| Formula | Space group | experiment | Theory | Frequency of the most intense Raman mode [cm⁻¹] | Raman peak area percent (strongest line) | Raman efficiency (strongest line) [×10⁻⁹ per cm per sr] | Combined scattering efficiency of all Raman-active modes [×10⁻⁹ per cm per sr] | Directionally averaged high-frequency permittivity |
|---|---|---|---|---|---|---|---|---|
| delafossite AgScO$_2$ | - | - | r2SCAN | 389 | 89 | 230 | 260 | 5.38 |
| HgGeS | P3m1 | - | r2SCAN+rVV10 and r2SCAN | 51 | 53 | 15000 | 28000 | 11.08 |
| Y$_4$O(NO$_3$)(OH)$_9$ | P2$_1$, No. 4 | - | r2SCAN | 1086 | 7 | 26 | 390 | 2.92 |
| Ag$_2$SiS$_3$ | Cmc2$_1$, No. 36 | - | r2SCAN | 326 | 22 | 880 | 3900 | 6.17 |
| Ca$_3$Lu$_4$O$_9$ | R3, No. 146 | - | r2SCAN | 394 | 20 | 31 | 160 | 3.71 |
| NaNbO3 | R3c | - | r2SCAN | 234 | 18 | 1400 | 7800 | 4.77 |
| KNaSnF$_6$ | Pna2$_1$, No. 33 | - | r2SCAN | 575 | 41 | 23 | 56 | 1.90 |
| SrAgSF | P4/nmm | - | r2SCAN | 57 | 48 | 340 | 720 | 4.68 |
| La$_2$Bi$_2$Ti$_3$O$_{12}$ | Fmm2, No. 42 | - | r2SCAN | 248 | 19 | 510 | 2600 | 5.73 |
| MoO$_3$ | Pna2$_1$, No. 33 | MoO3 (Pnma): electronic permittivity 5 (300 K, average over directions) | r2SCAN | 859 | 50 | 5200 | 10000 | 5.30 |
| C4H4Li2O6 | Cc | - | r2SCAN+rVV10 and r2SCAN | 3016 | 14 | 43 | 310 | 2.43 |
| pre-perovskite PbTiO$_3$ | - | PbTiO3 (P4mm): electronic permittivity 6.25 | r2SCAN | 295 | 21 | 560 | 2700 | 5.31 |